DFT results

Hf4InTe8 (R-3m, rhombohedral), neutral Hf vacancy (site 2 of 2), supercell size: 26 atoms
functional: DFT-r2SCAN
average nearest-neighbor outward relaxation at the defect site: -0.002 Å
maximum displacement of a host atom from its unrelaxed position: 0.294 Å

Sr3In8Sn3 (C2/m, monoclinic), neutral Sn vacancy (10-fold site), supercell size: 28 atoms
functional: DFT-PBEsol
average nearest-neighbor outward relaxation at the defect site: -0.170 Å
maximum displacement of a host atom from its unrelaxed position: 0.704 Å

Si5C3 (I-42m, tetragonal), neutral Si vacancy (3-fold site), supercell size: 40 atoms
functional: DFT-r2SCAN
remark: doubtful: a label or description may not fit the structure that was computed
average nearest-neighbor outward relaxation at the defect site: -0.050 Å

C1b NiMnSb, neutral Sb vacancy, supercell size: 24 atoms
functional: DFT-r2SCAN
average nearest-neighbor outward relaxation at the defect site: 0.063 Å
maximum displacement of a host atom from its unrelaxed position: 0.063 Å

YPtZnAl2 (I4mm, tetragonal), neutral Y vacancy, supercell size: 25 atoms
functional: DFT-r2SCAN
average nearest-neighbor outward relaxation at the defect site: -0.009 Å
maximum displacement of a host atom from its unrelaxed position: 0.047 Å

CuGaSn3O8 (Cm, monoclinic), neutral antisite Cu on the Sn sublattice (site 1 of 2), supercell size: 26 atoms
functional: DFT-PBEsol
average nearest-neighbor outward relaxation at the defect site: -0.011 Å
maximum displacement of a host atom from its unrelaxed position: 0.555 Å

La3YIn4 (P4/mmm), neutral Y vacancy, 32-atom cell
functional: DFT-r2SCAN
average nearest-neighbor outward relaxation at the defect site: -0.392 Å
maximum displacement of a host atom from its unrelaxed position: 0.400 Å

Sr3Mg2Au4Ga2 (P-3m1, trigonal), neutral Sr vacancy (12-fold site), supercell size: 33 atoms
functional: DFT-r2SCAN
average nearest-neighbor outward relaxation at the defect site: -0.047 Å
maximum displacement of a host atom from its unrelaxed position: 0.129 Å

Cd4Al6O12S (I-43m, cubic), neutral antisite Cd on the Al sublattice, supercell size: 46 atoms
functional: DFT-r2SCAN
average nearest-neighbor outward relaxation at the defect site: 0.306 Å
maximum displacement of a host atom from its unrelaxed position: 0.402 Å

MoPt3 (I4/mmm, tetragonal), neutral Pt vacancy (site 1 of 2), supercell size: 36 atoms
functional: DFT-r2SCAN
average nearest-neighbor outward relaxation at the defect site: -0.053 Å
maximum displacement of a host atom from its unrelaxed position: 0.075 Å

Ba2Au5Ge3 (P-4m2, tetragonal), neutral Au vacancy (site 2 of 4), supercell size: 30 atoms
functional: DFT-r2SCAN
average nearest-neighbor outward relaxation at the defect site: 0.009 Å
maximum displacement of a host atom from its unrelaxed position: 0.169 Å

Zn2TiO4 (Imma, orthorhombic), neutral Zn vacancy (4-fold site), supercell size: 28 atoms
functional: DFT-r2SCAN
average nearest-neighbor outward relaxation at the defect site: 0.099 Å
maximum displacement of a host atom from its unrelaxed position: 0.111 Å

BaAg2AlSe4 (I222, orthorhombic), neutral Al vacancy, supercell size: 32 atoms
functional: DFT-r2SCAN
average nearest-neighbor outward relaxation at the defect site: -0.463 Å
maximum displacement of a host atom from its unrelaxed position: 0.708 Å

ZrRhZnIn (F-43m, cubic), neutral Rh vacancy, supercell size: 32 atoms
functional: DFT-r2SCAN
average nearest-neighbor outward relaxation at the defect site: -0.052 Å
maximum displacement of a host atom from its unrelaxed position: 0.063 Å

Lu5Tl3 (P6_3/mcm, hexagonal), neutral antisite Tl on the Lu sublattice (8-fold site), supercell size: 32 atoms
functional: DFT-r2SCAN
average nearest-neighbor outward relaxation at the defect site: 0.035 Å
maximum displacement of a host atom from its unrelaxed position: 0.064 Å

La2Pt3Zn4In (P-4m2, tetragonal), neutral antisite Pt on the Zn sublattice (site 2 of 3), supercell size: 30 atoms
functional: DFT-r2SCAN
average nearest-neighbor outward relaxation at the defect site: 0.033 Å
maximum displacement of a host atom from its unrelaxed position: 0.122 Å

SnGeSe2 (P3m1, trigonal), neutral antisite Ge on the Sn sublattice (site 2 of 3), supercell size: 36 atoms
functional: DFT-r2SCAN
average nearest-neighbor outward relaxation at the defect site: -0.076 Å
maximum displacement of a host atom from its unrelaxed position: 0.121 Å

Mg2Nb2O7 (P-1, triclinic), neutral O vacancy (site 5 of 7), supercell size: 44 atoms
functional: DFT-HSE06
average nearest-neighbor outward relaxation at the defect site: 0.068 Å
maximum displacement of a host atom from its unrelaxed position: 0.230 Å

Sc2ZrS3 (P6_3/mmc, hexagonal), neutral Zr vacancy, supercell size: 36 atoms
functional: DFT-r2SCAN
average nearest-neighbor outward relaxation at the defect site: 0.013 Å
maximum displacement of a host atom from its unrelaxed position: 0.151 Å

LiLa2FeO6 (R-3, rhombohedral), neutral La vacancy, supercell size: 40 atoms
functional: DFT-r2SCAN
remark: not the ground state
average nearest-neighbor outward relaxation at the defect site: 0.104 Å
maximum displacement of a host atom from its unrelaxed position: 0.179 Å

In2Ga3AlAs6 (Pmm2, orthorhombic), neutral antisite In on the Ga sublattice (site 2 of 2), supercell size: 48 atoms
functional: DFT-HSE06
average nearest-neighbor outward relaxation at the defect site: 0.136 Å
maximum displacement of a host atom from its unrelaxed position: 0.141 Å

Ba3MgLa3Se8 (R-3m, rhombohedral), neutral antisite La on the Ba sublattice, supercell size: 30 atoms
functional: DFT-r2SCAN
average nearest-neighbor outward relaxation at the defect site: -0.143 Å
maximum displacement of a host atom from its unrelaxed position: 0.174 Å

Mo12Ir2PtAl (Pmm2), neutral Mo vacancy (next to 2 Ir, 10 Mo and 2 Pt), 32-atom cell
functional: DFT-r2SCAN
average nearest-neighbor outward relaxation at the defect site: -0.050 Å
maximum displacement of a host atom from its unrelaxed position: 0.136 Å

Ga3AlN2As2 (Cm, monoclinic), neutral antisite As on the Ga sublattice (site 2 of 3), supercell size: 32 atoms
functional: DFT-r2SCAN
remark: doubtful: the result may have an error that comes from the set-up or the analysis
average nearest-neighbor outward relaxation at the defect site: 0.390 Å

YScAgIn (F-43m, cubic), neutral Sc vacancy, supercell size: 32 atoms
functional: DFT-r2SCAN
average nearest-neighbor outward relaxation at the defect site: 0.084 Å
maximum displacement of a host atom from its unrelaxed position: 0.139 Å

In3N2P (P3m1), neutral P vacancy (site 1 of 2), 36-atom cell
functional: DFT-r2SCAN
average nearest-neighbor outward relaxation at the defect site: -0.165 Å
maximum displacement of a host atom from its unrelaxed position: 0.353 Å

Ca5Pd2Ge (Fmmm, orthorhombic), neutral Ca vacancy (site 1 of 3), supercell size: 32 atoms
functional: DFT-r2SCAN
average nearest-neighbor outward relaxation at the defect site: 0.143 Å
maximum displacement of a host atom from its unrelaxed position: 0.212 Å

InGa6P7 (R3), neutral P vacancy (site 3 of 3), 28-atom cell
functional: DFT-r2SCAN
average nearest-neighbor outward relaxation at the defect site: -0.212 Å
maximum displacement of a host atom from its unrelaxed position: 0.753 Å

CaPtAs (P-6m2, hexagonal), neutral Ca vacancy (site 2 of 2), supercell size: 36 atoms
functional: DFT-r2SCAN
average nearest-neighbor outward relaxation at the defect site: -0.001 Å
maximum displacement of a host atom from its unrelaxed position: 0.060 Å

KTlTeSe4 (Cm, monoclinic), neutral antisite Te on the Se sublattice (site 2 of 2), supercell size: 28 atoms
functional: DFT-r2SCAN
average nearest-neighbor outward relaxation at the defect site: 0.108 Å
maximum displacement of a host atom from its unrelaxed position: 0.130 Å

Sc3Cu2Zn (P-3m1, trigonal), neutral Sc vacancy (next to 4 Cu and 4 Zn), supercell size: 36 atoms
functional: DFT-r2SCAN
average nearest-neighbor outward relaxation at the defect site: -0.510 Å
maximum displacement of a host atom from its unrelaxed position: 0.997 Å

Ti2MnIr2CuGa2 (P-4m2, tetragonal), neutral antisite Ir on the Cu sublattice, supercell size: 32 atoms
functional: DFT-r2SCAN
average nearest-neighbor outward relaxation at the defect site: 0.020 Å
maximum displacement of a host atom from its unrelaxed position: 0.033 Å